| crystal | symmetry | case | theory | remark | result |
|---|---|---|---|---|---|
| In-Ga-Zn oxide (amorphous, 4:1:1 metal atomic ratio) | - | O atom (neighbours In at 2.00 Å (which has 5 O), In at 2.06 Å (6 O), In at 2.19 Å (5 O)), pristine, quenched model 3, 1 eV broadening, energies calibrated against the measured ZnO peak | LAK with a full core hole on r²SCAN geometries | such values missed their lab check; a learned potential made the glass | 5th peak energy in O K-XANES (of 5 peaks) 545.2 eV |
| a bilayer of H-MoSTe (Te-Mo-S from the bottom) on WSe2 in AbA CaC stacking | - | sites lettered from the bottom, anions in capitals, strained to a common lattice | rev-vdW-DF2 with spin-orbit coupling | not checked against measurements | valence band edge vs. the vacuum level above the top surface (at 0.06 of the way along Γ→K) -6.143 eV; layer 1 contribution to the VBM (layers counted from the bottom) 2 %; layer 2 contribution to the VBM (layers counted from the bottom) 98 %; conduction-band minimum (CBM) located 0.59 of the way from Γ to K, measured from the upper-surface vacuum level -5.231 eV; wavefunction weight on layer 1 from the bottom at the conduction band edge E<sub>c</sub> 56 %; wavefunction weight on layer 2 from the bottom at the conduction band edge E<sub>c</sub> 44 % |
| Σ = 3 (110)_1/(114)_2 asymmetrical [1-10] tilt boundary in b.c.c. tungsten | - | - | r²SCAN + Landauer transport | this method missed its lab check | resistance-area product 1.61 fΩ m²; mean electron reflection probability for incidence from the (110) grain 55.6 %; mean electron reflection probability for incidence from the (114) grain 59.2 %; Landauer conductance per unit area 0.3555 ×10¹⁵ S/m² |
| gas-phase dissociation TaF5(py)⁻ → TaF4(py)⁻ + F | - | py: pyridine | ωB97M-V//ωB97X-D3(BJ) | not checked against measurements; a ground state's spin is unsure; spin-contaminated | dissociation energy (T = 0 K) 6.51 eV |
| amorphous organosilica (SiCOH) with a quarter of its siloxane linkages replaced by Si-CH<sub>2</sub>-Si (represented by Si<sub>32</sub>C<sub>16</sub>O<sub>48</sub>H<sub>32</sub>) | - | reaction Si-C + H2 → Si-H + H-C of one molecule with one Si-C bond, scissile bond of 1.87 Å chosen to give a low-energy product, attacked Si center bearing 2 O and 2 C, departing C bearing 2 H and 2 Si, angled 107°, 111° and 116° from that bond | r²SCAN on r²SCAN+rVV10 geometries | barely checked against measurements; the glass is a bond-switching model; other bonds change too; probably about 0.2 eV too low, to judge by coupled cluster on molecules | energy of the activated complex relative to the free gas and the bare glass 2.84 eV; activation barrier ΔE‡ referenced to the molecule's most stable precursor state at the bond 2.88 eV |
| nitrided SiO2 on Si(001) | - | O atom (bonded to 2 Si at 1.62 to 1.65 Å with an angle of 153°; 3.1 Å from the defect's centre; 0.9 Å into the amorphous SiO2 from the interface) at an N dangling bond (backed by two Si) with S in place of the N (charge 0; 2.1 Å into the amorphous SiO2 from the interface) in a stack | PBEsol ΔSCF on HSE06 geometries | atoms' shifts narrowly missed their lab check; one small model of the interface | O 1s BE shift (reference: mean peak position inside the amorphous SiO<sub>2</sub>, defect absent) -0.70 eV; initial-state component of the O 1s binding-energy shift, referenced to the average peak position inside the pristine a-SiO<sub>2</sub> 0.25 eV; final-state term in ΔE<sub>B</sub>(O 1s), taking the interior mean of the defect-free amorphous SiO<sub>2</sub> as zero -0.95 eV |
| glassy GeS<sub>2</sub> | - | reaction Ge-S + HF → Ge-F + H-S of one molecule with one Ge-S bond, at the top of the barrier, for one 2.25 Å bond picked for a low TS, first shell of attacked Ge: 4 S, of leaving S: 2 Ge, angle at that S: 104° | r²SCAN+rVV10 | a learned potential made the glass; other bonds change too; the highest of 2 saddles; a higher saddle may lie on the way | attacked-Ge Bader charge 1.34 e; Bader charge on the leaving S atom -0.72 e; QTAIM charge of the molecule's F atom -0.80 e; q<sub>Bader</sub>(transferred H) 0.72 e |
| amorphous HfO2 with 6.7 OH per nm² | - | reaction OH* + aniline → NHPh* + H2O, 1.19 nm² cell | HSE06-D3(BJ)//r²SCAN+rVV10 | not checked against measurements; one patch of a glass that a learned potential made | ΔE<sub>rxn</sub> (separated reactants → adsorbed products) -0.48 eV; E(separated products) − E(separated reactants) 0.10 eV; E<sub>des</sub> of the gaseous product 0.58 eV |
| low-density amorphous InGaZnO<sub>4</sub> (4.75 g/cm³) | - | Zn atom (bonded to 4 O; 2.26 Å from the defect) at an O vacancy holding one H (charge -1; as H on metal; the missing O was bonded to 1 In, 1 Ga and 2 Zn; nearest metals Zn at 1.7 Å, Ga at 2.0 Å, Zn at 2.3 Å, In at 2.5 Å and Zn at 3.2 Å) | HSE06 on r²SCAN geometries | such values missed their lab check; a learned potential made the glass; it may ionize in a larger cell; metals trap two of the electrons, and in HSE06 such forms are almost never as stable as charge +1 | ⁶⁷Zn NMR quadrupolar coupling parameter C_Q 21.3 MHz |
| Si-doped polar orthorhombic ZrO<sub>2</sub> (Pca2₁) with Si on 6.25% of cation sites | - | biaxially strained (+1%) (111) film, single Zr<sub>30</sub>Si<sub>2</sub>O<sub>64</sub> SQS, coherent polarization reversal through the tetragonal structure | LDA | not checked against measurements; the polar phase is strongly distorted | polarization switching barrier 21.5 meV per formula unit; ΔE between final and initial polarization states, E<sub>final</sub> − E<sub>initial</sub>, with dopants kept on their original sites 16.8 meV per formula unit; spontaneous polarisation along c, taken as half the switched charge 44.8 μC/cm² |
| 2H-MoS2 | P63/mmc | Gd on Mo's site | DD-RSH-CAM | a charge may not be stable; this method missed its lab check | lowest stable defect charge state -3 e |
| the gas-phase reaction GeMe3(OMe) → GeHMe3 + HCHO | - | - | PBE0-D3(BJ) | not checked against measurements | enthalpy of reaction at 298 K 134.0 kJ/mol; ΔS of reaction at T = 298 K and p = 1 bar 143 J/(mol K) |